Simulation summary

aqueous cleavage of the Si-O bond of SiF-O at a corner of the prism Si6O9, on the edge between its two triangles, whose other corners bear H (a cluster model of SiO2) by HF2⁻, with 3 extra explicit water molecules and 1 M etchant, via an associative route by r2SCAN-D4/SMD//B3LYP-D4 (remark: this method missed its lab check) => Gibbs free energy barrier at 25 °C (largest rise from the reactants or any preceding minimum) 35.7 kJ mol⁻¹, log10 of the reaction rate per bond in 1/s from the Eyring equation at 25 °C with 1 M etchant 6.5
the aqueous cleavage of the Sn-O bond of SnF3-OSi(OH)3 (a cluster model of a silicate of Sn) by acid hydrolysis with H3O⁺, 3 further explicit waters, etchant at 1 mol/L, hydrolysis by LC-ωPBE-D3(BJ)/SMD//B3LYP-D4 (remark: this method missed its lab check; the metal has fewer neighbors than in many solids, so may react far more easily than its film; the metal may hold too few waters; ωB97M-V's barriers on metals are below measured ones; forms with a further bridge, which can be much lower, were left out) => Gibbs free energy barrier at 25 °C (largest rise from the reactants or any preceding minimum) 55.7 kJ mol⁻¹, log10 of the reaction rate per bond in 1/s from the Eyring equation at 25 °C with 1 M etchant 3.0
aqueous reaction Si(OH)2F-NHSiH3 + HF + H3PO4 (Si–N cleavage, silicon nitride cluster model), 3 more waters included explicitly, 1 mol dm⁻³ etchant with its components already associated, proceeds associatively, not by the lowest path found by PBE0-D3(BJ)/SMD//B3LYP-D4 (remark: this method missed its lab check; ωB97M-V's Si-N barriers are far below those from measured etch rates) => Gibbs free energy barrier at 25 °C (largest rise from the reactants or any preceding minimum) 53.6 kJ mol⁻¹
H3PO4-assisted hydrolysis of the Si–O bond in the silicon oxynitride cluster model SiF3-OSi(NH2)3 in aqueous solution, 3 extra explicit H2O, [etchant] = 1 M, associative alternative to the lowest pathway found by ωB97M-V/C-PCM//B3LYP-D4 (remark: this method missed its lab check; rough, as a constrained structure stands in for a saddle) => Gibbs free energy barrier at 25 °C (largest rise from the reactants or any preceding minimum) 51.6 kJ mol⁻¹
H3PO4-induced splitting of Si(OSiH3)(OH)2-OSiH3 (SiO2 model cluster) at its Si–O bond with H3O⁺ as co-reactant under aqueous conditions, 3 more waters included explicitly, 1 mol dm⁻³ etchant with its components already associated, proceeds associatively, not by the lowest path found by ωB97M-V/SMD//B3LYP-D4 (remark: this method missed its lab check) => Gibbs free energy barrier at 25 °C (largest rise from the reactants or any preceding minimum) 77.6 kJ mol⁻¹
reaction of HF with Si(OH)3–Ge(SiH3)3 (model compound for SiGe) that cleaves the Si–Ge linkage in aqueous solution, with 3 extra explicit water molecules and 1 M etchant, via an associative route by r2SCAN-D4/SMD//B3LYP-D4 (remark: this method missed its lab check; ωB97M-V's barriers for Ge and SiGe are far above those from measured etch rates) => Gibbs free energy barrier at 25 °C (largest rise from the reactants or any preceding minimum) 51.1 kJ mol⁻¹, log10 of the reaction rate per bond in 1/s from the Eyring equation at 25 °C with 1 M etchant 3.8
aqueous etch step in which acetic acid breaks the Si-O bond of the SiO2 model cluster SiF3-OSi(OH)3, 3 extra explicit H2O, [etchant] = 1 M, associative alternative to the lowest pathway found by ωB97M-V/C-PCM//B3LYP-D4 (remark: this method missed its lab check) => Gibbs free energy barrier at 25 °C (largest rise from the reactants or any preceding minimum) 66.4 kJ mol⁻¹
reaction of H3PO4 with Cd(OH)(H2O)2–SH (model compound for CdS) that cleaves the Cd–S linkage in aqueous solution, extra explicit H2O: 3, etchant: 1 mol/L, pathway: direct, no adduct by ωB97M-V/C-PCM//B3LYP-D4 (remark: this method missed its lab check; the metal has fewer neighbors than in many solids, so may react far more easily than its film; the metal may hold too few waters; ωB97M-V's barriers on metals are below measured ones) => ΔG‡ at 25 °C (maximum rise in G from the reactants or any prior on- or off-path minimum) 57.6 kJ mol⁻¹, log10 of the reaction rate per bond in 1/s from the Eyring equation at 25 °C with 1 M etchant 2.7
the aqueous cleavage of the Si-N bond of SiF3-NHSiH3 (a cluster model of silicon nitride) by HF, 2 further explicit waters, etchant at 1 mol/L, associative path by ωB97M-V/SMD//B3LYP-D4 (remark: this method missed its lab check; rough, as its top isn't a saddle; ωB97M-V's Si-N barriers are far below those from measured etch rates) => Gibbs free energy barrier at 25 °C (largest rise from the reactants or any preceding minimum) 45.8 kJ mol⁻¹, log10 of the reaction rate per bond in 1/s from the Eyring equation at 25 °C with 1 M etchant 4.8
the aqueous cleavage of the Si-O bond of SiF3-OSiH3 (a cluster model of SiO2) by water (helped by acetic acid), 3 further explicit waters, etchant at 1 mol/L, an alternative to the lowest path found, associative path by ωB97M-V/SMD//B3LYP-D4 (remark: this method missed its lab check; rough, as a constrained structure stands in for a saddle) => Gibbs free energy barrier at 25 °C (largest rise from the reactants or any preceding minimum) 29.4 kJ mol⁻¹
wet-chemical oxidation of the Ge-Ge bond in the germanium model cluster GeH(GeH3)(OH)-GeH3 by aqueous H2O2 containing F⁻, one-step oxidation mechanism, with 3 additional explicit waters, etchant as a preformed complex at 1 M by ωB97M-V/SMD//B3LYP-D4 (remark: this method missed its lab check; ωB97M-V's barriers for Ge and SiGe are far above those from measured etch rates) => Gibbs free energy barrier at 25 °C (largest rise from the reactants or any preceding minimum) 148.9 kJ mol⁻¹, log10 of the pseudo-first-order Eyring rate constant per bond in s⁻¹ at 25 °C and 1 mol/L preassociated etchant -13.3
aqueous etching of the Ge-Ge bond of a corner GeH-Ge on a ten-atom germanium cage capped with H (a cluster model of a (111) germanium face) by OH⁻, extra explicit H2O: 3, etchant: 1 mol/L, pathway: direct, no adduct by LC-ωPBE-D3(BJ)/SMD//B3LYP-D4 (remark: this method missed its lab check; ωB97M-V's barriers for Ge and SiGe are far above those from measured etch rates) => Gibbs free energy barrier at 25 °C (largest rise from the reactants or any preceding minimum) 139.4 kJ mol⁻¹, log10 of the reaction rate per bond in 1/s from the Eyring equation at 25 °C with 1 M etchant -11.6